With DFT-PBE, we obtain for a neutral H interstitial in MgSnAs2 in R3m (28-atom cell) (remark: doubtful: the average over energy may be far from the value at the Fermi level itself, and can even change the other way) a density of states N(E) averaged over approximately EF ± 0.4 eV of 0.131 states/eV per atom.
With MS2, we obtain for V in Im-3m a density of states N(E) averaged over approximately EF ± 0.4 eV of 1.632 states/eV per atom, a direction-averaged Drude plasma frequency of 8.038 eV and a ρ × λ (directional average) of 3.486 10⁻¹⁶ Ω m². When it is measured, the plasma energy is 5.2 eV.
Calculations on neutral Va_Si (next to 1 Mo, 2 Nb, 9 Si and 2 Ti) in MoNb2TiSi8 in No. 21 (supercell of 24 atoms) with AM05 yield a density of states N(E) averaged over approximately EF ± 0.4 eV of 0.385 states/eV per atom.
With DFT-PBE, we obtain for neutral Va_Si in NbSiC2 in No. 186 (supercell of 32 atoms) a density of states N(E) averaged over approximately EF ± 0.4 eV of 0.383 states/eV per atom.
Calculations on rock-salt ZrC in Fm-3m with DFT-PBEsol yield a density of states N(E) averaged over approximately EF ± 0.4 eV of 0.158 states/eV per atom.
With rev-vdW-DF2, we obtain for Ga substituting for Al in RuPtAl2 in Fm-3m (25% Ga) a density of states N(E) averaged over approximately EF ± 0.4 eV of 0.390 states/eV per atom.
With vdW-DF, we obtain for Mo3WN4 in No. 187 a density of states N(E) averaged over approximately EF ± 0.4 eV of 0.387 states/eV per atom.
Calculations on Sc3NTe3 in No. 189 with PBE+D2 yield a density of states N(E) averaged over approximately EF ± 0.4 eV of 0.156 states/eV per atom.
With DFT-PBEsol, we obtain for PdPtSi2 in No. 11 a density of states N(E) averaged over approximately EF ± 0.4 eV of 0.252 states/eV per atom.
Calculations on Br_Te (site 7 of 8) in W3MoTe8 in No. 6 (dopant: Br, 6.25%) with rev-vdW-DF2 yield a density of states N(E) averaged over approximately EF ± 0.4 eV of 0.287 states/eV per atom.
With DFT-r2SCAN, we obtain for CsCl-type ZnLa a density of states N(E) averaged over approximately EF ± 0.4 eV of 0.928 states/eV per atom.
With DFT-PBE, we obtain for La substituting for Ba in BaPt5 in P6/mmm (under -1.5% of biaxial strain in the (0001) plane, 25% La) a density of states N(E) averaged over approximately EF ± 0.4 eV of 0.705 states/eV per atom.
With DFT-r2SCAN, we obtain for CsRbSb2O6 in Fm-3m (remark: doubtful) a density of states N(E) averaged over approximately EF ± 0.4 eV of 0.123 states/eV per atom.
With DFT-PBEsol, we obtain for Bi_Ta (3-fold site) in Ta3CN2 in No. 38 (dopant: Bi, 16.7%) a density of states N(E) averaged over approximately EF ± 0.4 eV of 0.326 states/eV per atom.
Calculations on Au3Ca3PSb2 in No. 174 with WC yield a density of states N(E) averaged over approximately EF ± 0.4 eV of 0.121 states/eV per atom.
With DFT-r2SCAN, we obtain for a neutral Fe interstitial in AgFeGa4Se8 in C2 (28-atom cell) a density of states N(E) averaged over approximately EF ± 0.4 eV of 0.085 states/eV per atom, a spin polarisation in the vicinity of the Fermi level of -71.23 %, a total spin moment ms of the cell of 12 μB and a maximum atom-resolved spin moment of 3.293 μB.
Calculations on Nb_Mo in Mo2W5 in No. 139 (dopant: Nb, 25%) with DFT-PBE yield a density of states N(E) averaged over approximately EF ± 0.4 eV of 0.477 states/eV per atom.
Calculations on neutral Va_P in In4N2PSb in No. 1 (supercell of 32 atoms) with DFT-r2SCAN yield a density of states N(E) averaged over approximately EF ± 0.4 eV of 0.129 states/eV per atom.
Calculations on TiCuAl4 in I-4m2 with DFT-PBE yield a density of states N(E) averaged over approximately EF ± 0.4 eV of 0.448 states/eV per atom.
With WC, we obtain for AlCuTi2 in No. 65 a density of states N(E) averaged over approximately EF ± 0.4 eV of 0.971 states/eV per atom.
With r2SCAN+rVV10, we obtain for Ru_Ir in A15 IrCr3 (dopant: Ru, 25%) a density of states N(E) averaged over approximately EF ± 0.4 eV of 1.295 states/eV per atom.
Calculations on a neutral As-on-Ge antisite in GeAlAsSe in P4/mmm (32-atom cell) with DFT (LDA) yield a density of states N(E) averaged over approximately EF ± 0.4 eV of 0.242 states/eV per atom.
With DFT-PBE, we obtain for Li substituting for Ni (site 1 of 3) in FeNi5O6 in C2/m (1 in 10) (remark: not the ground state; doubtful) a density of states N(E) averaged over approximately EF ± 0.4 eV of 0.556 states/eV per atom, a spin polarisation in the vicinity of the Fermi level of -32.44 % and a total spin moment ms of the cell of 26.21 μB.
With WC, we obtain for neutral Si_Se in a sheet of HgSiCSe (with +1.5% equibiaxial in-plane strain applied to a 36-atom cell) a density of states N(E) averaged over approximately EF ± 0.4 eV of 0.294 states/eV per atom.
With rSCAN, we obtain for CrTiP in No. 189 a density of states N(E) averaged over approximately EF ± 0.4 eV of 0.603 states/eV per atom.
Calculations on a sheet of WNbS4 with SCAN yield a density of states N(E) averaged over approximately EF ± 0.4 eV of 0.395 states/eV per atom.
Calculations on a neutral Ir-on-Ca antisite in C15 CaIr2 in Fd-3m (24-atom cell) with DFT-PBEsol yield a density of states N(E) averaged over approximately EF ± 0.4 eV of 0.950 states/eV per atom.
With DFT-PBE, we obtain for Ga substituting for Al in TiTaAlC in P-3m1 (1 in 8) a density of states N(E) averaged over approximately EF ± 0.4 eV of 0.327 states/eV per atom.
Calculations on neutral Cu_Zn in ZnCu in No. 166 (supercell of 32 atoms) with DFT-r2SCAN yield a density of states N(E) averaged over approximately EF ± 0.4 eV of 0.268 states/eV per atom.
Calculations on Co_Fe in tetragonal diiron boride (1 out of 16) with DFT-PBEsol yield a density of states N(E) averaged over approximately EF ± 0.4 eV of 0.870 states/eV per atom, a spin polarisation in the vicinity of the Fermi level of -8.10 %, a total spin moment ms of the cell of 25.57 μB and a maximum atom-resolved spin moment of 1.805 μB.
With DFT (LDA), we obtain for 4H-Ag in P63/mmc a density of states N(E) averaged over approximately EF ± 0.4 eV of 0.263 states/eV per atom and a highest Γ-point phonon frequency of the simulation cell of 190.1 cm^-1.
Calculations on Ag_Pt in PtIrMo6 in No. 200 (1 out of 4) with DFT-PBE (remark: doubtful: the average over energy may be far from the value at the Fermi level itself, and can even change the other way) yield a density of states N(E) averaged over approximately EF ± 0.4 eV of 1.074 states/eV per atom.